DFT results

When a free-standing 1.94 nm diameter [110] nanowire of CoSi2 (Fm-3m) (89 atoms per repeat, as Co30Si59, 300 K, current along the wire) is calculated with RPBE on rescaled r²SCAN geometries (remark: not checked against measurements), the ballistic conductance is 23.1 G₀, the ballistic conductance per cross-sectional area is 0.588 ×10¹⁵ S/m², the ratio to the bulk's ballistic conductance per area is 0.750 and the ratio to the bulk's conductivity (at the same constant relaxation time) is 0.364. When a freestanding [100]-oriented nanowire, 0.47 nm in diameter, of Al3Zr (I4/mmm) (D023, Al3Zr per 4-atom repeat, 300 K, conduction along the wire) is calculated with DFT-r2SCAN (remark: not checked against measurements; magnetic here, unlike the bulk, perhaps spuriously; functionals differ widely on its moments), the ballistic conductance is 1.13 G₀, the ballistic conductance per cross-sectional area is 0.508 ×10¹⁵ S/m², the ratio to the bulk's ballistic conductance per area is 1.17, the ratio to the bulk's conductivity (at the same constant relaxation time) is 0.652 and the share of the ballistic conductance in the majority spin channel is 56 %. We ran PBEsol on rescaled r²SCAN geometries on a freestanding [10-10]-oriented nanowire, 0.82 nm in diameter, of TaSi2 (P6_222) (30-atom Ta10Si20 repeat unit, axial transport at 300 K) (remark: not checked against measurements) and found that its ballistic conductance is 2.86 G₀, its ballistic conductance per cross-sectional area is 0.426 ×10¹⁵ S/m², its ratio to the bulk's ballistic conductance per area is 1.19 and its ratio to the bulk's conductivity (at the same constant relaxation time) is 0.922. When a freestanding [100]-oriented nanowire, 0.62 nm in diameter, of HfN (Fm-3m) (12-atom Hf6N6 repeat unit, axial transport at 300 K) is calculated with RPBE on rescaled r²SCAN geometries (remark: not checked against measurements), the ballistic conductance (Fermi level shifted by -0.2 eV) is 4.04 G₀, the ballistic conductance (Fermi level shifted by -0.1 eV) is 4.69 G₀, the ballistic conductance (Fermi level shifted by +0.1 eV) is 5.13 G₀ and the ballistic conductance (Fermi level shifted by +0.2 eV) is 5.82 G₀.